Computed values

| Compound | Space group | System | Functional | Remark | Result |
|---|---|---|---|---|---|
| an isolated pair of neutral Mg and In atoms | - | lowest electronic state found, spin-unrestricted | scalar-relativistic LDA | unlike r2SCAN's | number of unpaired electrons (nα − nβ) at r = 1.8 Å 1 |
| H2 as a molecular interstitial in a low-density model of amorphous InGaZnO4 at 4.75 g/cm³ | - | site-averaged next to voids, Fermi level at Ec, reference state: gaseous H2 | DFT (r2SCAN) | a learned potential made the glass; not checked against measurements | energy of formation at charge 0 with H2 remaining intact -0.13 eV |
| gaseous Al(vinyl)Cl2 | - | name: dichloro(vinyl)aluminium | ωB97M-V without VV10//ωB97X-D3(BJ) | - | net dipole moment 2.14 D |
| a-In–Ga–Zn–O with cation ratio In:Ga:Zn = 10:1:1 | - | O atom (bonded to 3 In and 1 Zn; 3.58 Å from the defect) at an O vacancy (charge 0; the missing O was bonded to 3 In; nearest metals In at 2.0 Å, In at 2.1 Å, In at 2.3 Å, In at 2.9 Å and Zn at 3.2 Å) | DFT (r2SCAN) | such values missed their lab check; a learned potential made the glass; it may ionize in a larger cell | ¹⁷O quadrupolar coupling constant C_Q 3.33 MHz; asymmetry ηQ of the quadrupole coupling tensor 0.27 |
| amorphous oxide of In and Zn in the atomic ratio 1:3 | - | In atom (neighbours O at 2.00, 2.07, 2.11, 2.23 and 2.24 Å; nearest metal In at 3.18 Å; 3.2 Å from the defect) at interstitial H (charge 0; as H on metal; nearest metals Zn at 1.7 Å, Zn at 1.8 Å, Zn at 2.8 Å, Zn at 2.9 Å and In at 2.9 Å) | HSE06 on r²SCAN geometries | a learned potential made the glass; the structure isn't a minimum in HSE06; this form is never the stable one in HSE06 | l = 0 component of the spin population in the atom's PAW augmentation sphere -0.001 electrons; atomic p spin population (PAW sphere) -0.001 electrons; spin-up minus spin-down d occupation in the atom's PAW sphere 0.000 electrons |
| pristine Mo(110) | - | C atom (in C2H5; bonded to 3 H and C, and to Mo of the surface) of reacted EtI (split into C2H5 (on Mo) and I (on Mo)), adsorbed at a surface density of 0.89 × 10¹⁴ per cm² | RPBE ΔSCF on r²SCAN+rVV10 geometries | not checked against measurements; other products may be lower | core-level C 1s binding-energy shift (relative to C bonded to 3 H and C in gaseous EtI, after adding the adsorbate-free surface's work function) -1.38 eV |
| clean InN(10-10) | - | reaction Sc (adatom) + In (top layer) → Sc (top layer) + In (adatom) (an adatom's exchange into the top layer), 1.61 nm² cell | r²SCAN+rVV10 | not checked against measurements | activation energy barrier (Ea) 0.25 eV; backward reaction barrier 1.92 eV |
| gas-phase reaction Al(CH3O)Cl2 → Al(HCHO)Cl + HCl | - | - | r²SCAN+rVV10//PBE0-D3(BJ) | not checked against measurements | enthalpy change for the reaction at 298 K 379.3 kJ mol⁻¹ |
| the gas-phase dissociative ionization e⁻ + Ru(O2CH)2 → Ru(O2CH) + O2CH⁺ (rearranged) + 2 e⁻ | - | - | ωB97M-V//ωB97X-D3(BJ) | not checked against measurements | reaction threshold energy from thermochemistry at 0 K 11.93 eV |
| third transition state in the aqueous cleavage of the Si-O bond of Si(OSiH3)F2-OSiH3 (a cluster model of SiO2) by water (helped by H2SO4) | - | 3 further explicit waters, etchant at 1 mol/L, its parts already together, associative path; at this point: Si-O breaks | B3LYP-D4/C-PCM | - | distance between the central Si and the leaving O 2.282 Å; imag. freq. (abs. value) 169 cm⁻¹ |
| SiH* + * → H* + Si* on Ir(111), with * a surface site | - | - | harmonic transition-state theory on rev-vdW-DF2 | this method missed its lab check on barriers; the saddle is mainly another motion than the bond's breaking | base-10 logarithm of the forward reaction rate constant in s⁻¹ at 200 °C 6.1; base-10 logarithm of the forward reaction rate constant in s⁻¹ at 300 °C 7.3; base-10 logarithm of the forward reaction rate constant in s⁻¹ at 400 °C 8.2; 300 °C reverse rate constant per site at unit coverages, log10(k/s⁻¹) 7.0 |
| Cp adsorbed on Ni-terminated δ-Ni2Si(100) (axes b < a < c) | - | - | r²SCAN+rVV10//rev-vdW-DF2 | the same calculation in rev-vdW-DF2 missed its lab check | E_f (vs. CH4(g), H2(g)) 5.12 eV |
| InGaZnO4 (R3m) with Lu on 25% of the Zn sites (3.1×10²¹ cm⁻³) | - | crystal with Ga and Zn in separate layers, periodic array of neutral dopants, at the undoped r2SCAN lattice, no spin-orbit coupling | HSE06 on r²SCAN geometries | this method missed its lab check | optical band gap widening of the undoped host with the same number of electrons in the rigid-band model 2.012 eV; optical effective mass for the same electron doping modeled by a rigid Fermi-level shift in the undoped host 0.637 m₀; unscreened Drude plasma frequency of the pure host with equivalent rigid-band electron doping 2.58 eV |
| fluorinated monoclinic HfO2(-111), with 18.3 F per nm² | - | reaction Hf(acac)* + F* + Sn(acac)2(g) → Hf(acac)2* + SnF(acac)(g) at a top Hf atom (originally bonded to already come out onto the surface, 6.3 Å from its site, and has 6 F), in a rebuilt form of the surface, 1.31 nm² cell | ωB97M-V//r²SCAN+rVV10 | not checked against measurements; the surface has many rebuilt forms, and lower ones may exist; the surface is metastable, as it has a lower form | ΔE_uptake of the ligand -1.04 eV |
| Cl-segregated Rh(111)/Ti(0001) coincidence interface | - | Γ = 1/1.00 atoms/nm², 16:13 interface supercell, twisted by 13.9°, Ti lattice strained 1.6% and 1.6% | RPBE | the same calculation in r2SCAN missed its lab check; an idealized interface, with no sites tried inside the Ti; a lower, rearranged form isn't counted; the conductor would break within itself first | Rice-Wang change in work of separation per solute atom, solute on the Ti fracture surface (negative if embrittling) -5.59 eV |
| Fe (iron) | Im-3m, No. 229 | cleavage through a sheet of Pd on Fe sites in the (110) plane, Γ_Pd = 4.55 nm⁻² (1 per 4 primitive 2D cells), cell charge q = 0, cut between atomic planes spaced by 1.97 Å, post-cleavage state with Pd on the geometry-optimized surface | DFT (PBEsol) | - | E_vac − EF (of the face with Pd) 4.99 eV |
| reaction [In(CH3N5)(OH)(H2O)4]²⁺ + CH2N5⁻ ⇌ [In(CH2N5)(CH3N5)(OH)(H2O)3]⁺ + H2O in aqueous solution | - | ligand, in any protonation state: 5-aminotetrazolate | r²SCAN-D4/SMD//B3LYP-D4 with no outer waters | the same calculation in ωB97M-V/SMD missed its lab check; the method's mean absolute error on like measurements is 8.8 log units | lg K for complex formation at 25 °C 6.8 |
| AlN (aluminum nitride) | P63mc, No. 186 | As on Al's site at the inversion domain boundary of the type IDB* on (10-10), in the q = 0 charge state | PBEsol on r²SCAN geometries | not checked against measurements | E_seg at the site nearest the fault plane, negative for binding -0.186 eV |
| isolated slab with 8 metal-atom layers built from bulk P21/c HfO2 in the (-111) orientation | - | 44 Å² surface cell, 4 H2O added to each of the top and bottom faces | one-shot HSE06 on r²SCAN+rVV10 orbitals and geometries | not checked against measurements; some molecules are loosely bound and turn easily; sensitive to the arrangement of H; the k-mesh can miss a band edge | average bulk-based EA of the two surfaces 0.46 eV |
| bare TiN(100) | - | reaction [C2H5O]* + MoOCl4 → Cl* + [C2H5O]MoOCl3 at a full inhibitor layer of ethanol (bound by EtOH → C2H5O* + ½ H2; 6.7 per nm²), 1.78 nm² cell, gas at 10 Pa | transition-state theory on r²SCAN+rVV10 | not checked against measurements; each molecule is taken to wait as the bound ion; from a constrained structure, not a true saddle; the adsorbed precursor is ionized, so this holds only at about one per cell; with estimated vibrations | log10 of the net rate per site in s⁻¹ at 250 °C, for this reaction in the absence of competing ones -7.3; log10 of the net rate per site in s⁻¹ at 400 °C, for this reaction in the absence of competing ones -3.7; log10 of the net rate per site in s⁻¹ at 550 °C, for this reaction in the absence of competing ones -3.1 |
| amorphous oxide of In and Ga in the atomic ratio 1:1 | - | Ga atom (bonded to 5 O; 3.19 Å from the defect) at an O vacancy holding two H (charge 0; as two H on metals; the missing O was bonded to 2 In and 1 Ga; nearest metals Ga at 1.9 Å, In at 2.1 Å, In at 2.2 Å, Ga at 3.6 Å and In at 3.7 Å) | HSE06 on r²SCAN geometries | such values missed their lab check; a learned potential made the glass | NQCC C_Q for Ga-71 10.5 MHz |
| otherwise uncovered (110) surface of GaAs | - | reaction AsH3(g) + CH3* → AsH2* + CH4(g) (exchange with a surface group; the molecule's H atom bonds to the surface group's C atom, and the rest of the molecule stays on the surface) at a surface Ga atom, neighbouring As site occupied by H, cell area 1.35 nm² | transition-state theory on r²SCAN+rVV10 | not checked against measurements; the barrier may be largely the molecule's release from another site | base-10 logarithm of the per-site rate (s⁻¹, per free site) of barrier crossing from the gas at 1 Torr and 400 °C -6.1; base-10 logarithm of the per-site rate (s⁻¹, per free site) of barrier crossing from the gas at 1 Torr and 550 °C -4.6; base-10 logarithm of the per-site rate (s⁻¹, per free site) of barrier crossing from the gas at 1 Torr and 700 °C -3.5; log10 of the surface reaction rate constant in s⁻¹, starting from the adsorbed state, at 400 °C -0.8; log10 of the surface reaction rate constant in s⁻¹, starting from the adsorbed state, at 550 °C 1.5; log10 of the surface reaction rate constant in s⁻¹, starting from the adsorbed state, at 700 °C 3.1 |
| individual Cu adatom at the Au(111) B-step with triangular microfacets | - | - | RPBE | the same calculation in r2SCAN+rVV10 missed its lab check on metal adatoms | E_ads(step foot) relative to the gas-phase atom (negative = exothermic) -2.611 eV |
| Si (silicon) | - | complex formed by a substitutional gallium impurity and an iron interstitial defect, charge 0, spin 3/2, about C3v symmetry, nucleus: Si with 4 Si at 2.35 to 2.39 Å and 1 Fe at 2.79 Å, 2.79 Å from the atom with the most spin, mean of 3 alike | PBEsol on HSE06 geometries | the isotropic part lacks core polarization | A_iso(²⁹Si) -5.69 MHz; ²⁹Si dipolar hyperfine coupling T (A∥ = a_iso + 2T) 0.73 MHz |